Calculated properties

| formula | symmetry | case | method | remark | result |
|---|---|---|---|---|---|
| Ni2TiAl | Fm-3m | (110) surface, ending in Ni2TiAl over Ni2TiAl | DFT-r2SCAN | - | surface energy 1.98 J/m2 |
| sillenite Bi12SiO20 | - | neutral Bi vacancy defect (Vac_{Bi}), Bi-rich limit | DFT-r2SCAN | - | unrelaxed formation energy 8.30 eV; change of net moment 1 μB |
| Bi3AsTe6 | R3m | neutral As vacancy, As-rich | r2SCAN+rVV10 | - | unrelaxed formation energy 1.70 eV |
| VWO4 | #65 | - | r2SCAN+U | - | site moments (V) 1.55 μB; site moments (W) 0.50 μB |
| 2H-AuAlO2(10-10) surface | - | AuO2 termination above 2 Al | DFT-r2SCAN | - | surface energy 1.06 J/m2 |
| Zr3GaN(010) surface | #63 | 2 Zr termination above Zr | DFT-r2SCAN | - | work function 3.93 eV |
| O3-NaRhO2 | R-3m | Rh on Na's site | DD-RSH-CAM | further charges may be stable | transition level above valence band (+1/0) 1.63 eV; transition level below conduction band (+1/0) 2.73 eV |
| α-Bi2Mo3O12 | - | interstitial Mo (Mo_{i}) | r2SCAN with HSE06 band edges | further charges may be stable | unpaired electrons (charge +6) 0.00; unpaired electrons (charge +5) 1; unpaired electrons (charge +3) 1; unpaired electrons (charge +2) 2; unpaired electrons (charge +1) 1; unpaired electrons (charge 0) 0.00 |
| α-quartz SiO2 | P3221 | C on Si's site next to interstitial Li | PBE0 | C_Si–Li_i can rearrange into a lower defect | transition level above valence band (+1/0) 6.11 eV; transition level above valence band (0/-1) 6.26 eV |
| scheelite-type YVO4 | I41/a | O vacancy, in the growth that favours it most | r2SCAN with HSE06 band edges | - | formation energy with Fermi level in mid gap -0.19 eV |
| LaCr6S8(10-11) surface | #148 | half a layer of La termination above S | DFT-r2SCAN | - | moment within spheres of topmost atoms (Cr) 3.06 μB |
| TlCuSe(100) surface | #129 | half a layer of TlCuSe termination above TlCuSe | r2SCAN+rVV10 | - | tensile surface stress averaged over directions 0.1 N/m |
| perovskite CaHfS3 | - | interstitial S (S_{i}) | r2SCAN with HSE06 band edges | further charges may be stable | zero phonon line (electron capture at charge +2) 1.89 eV; relaxation energy (electron capture at charge +2) 1.73 eV |
| ScGeSbO6 | #102 | O vacancy defect (Vac_{O}), 4c site (0.21, 0.21, 0.83) | DFT-HSE06 | further charges may be stable | transition level above valence band (+2/0) 2.06 eV; transition level below conduction band (+2/0) 1.73 eV |
| hexagonal GaTe | P63/mmc | N on Te's site | r2SCAN+rVV10 with HSE06 band edges | - | transition level above valence band (0/-1) 0.04 eV; transition level below conduction band (0/-1) 0.86 eV |
| anti-ThCr2Si2-type La2BiO2(103) surface | - | O termination above La2Bi | DFT-r2SCAN | - | surface energy 0.72 J/m2 |
| Sn2Te5(100) surface | #12 | SnTe termination above Te | r2SCAN+rVV10 | - | outer atoms move out from slab middle (Te) -0.13 Å; outer atoms move out from slab middle (Sn) 0.05 Å |
| Ba3CaRu2O9(10-10) surface | #194 | half a layer of Ba2Ca2 termination above O, from the bulk band edges | DFT-r2SCAN | - | electron affinity 1.66 eV |
| ScOCl | #59 | - | r2SCAN+rVV10 | - | nearest neighbours (Sc–O) 2.07 Å; nearest neighbours (Sc–Cl) 2.50 Å |
| Mg3Ir3Si8(110) surface | #216 | MgSi2 termination above 2 Ir and 4 Si | DFT-r2SCAN | - | surface energy 1.47 J/m2 |
| EuSn3 | Pm-3m | (110) surface, ending in half a plane of Sn over EuSn | DFT-r2SCAN | - | work function 3.75 eV |
| monoclinic RbTaO3 | - | Ta-site Ti (Ti_{Ta}), Wyck. 4h, x/a = 0, y/b = 0.19, z/c = 0.5, allowed chemical potentials that minimize the defect's E_f | r2SCAN with HSE06 band edges | - | formation energy with Fermi level in mid gap 0.23 eV |
| yavapaiite-type BaGe(PO4)2 | - | Ba-site K (K_{Ba}) | DD-RSH-CAM | further charges may be stable | transition level above valence band (0/-1) 2.10 eV; transition level below conduction band (0/-1) 7.00 eV |
| Li3AuS2 | Ibam | (010) surface, ending in Li over S, from the bulk band edges | DFT-HSE06 | - | ionization energy 4.47 eV |